Formula  Space group  System  Theory  Energy relative to the unstrained cell [meV/atom]  Mean in-plane stress, positive in tension [GPa]
Zr4CdAlC2  P-6m2  (0001) in-plane biaxial strain of +1.5%  PET-OMAD-S (machine-learned potential)  5.631  3.414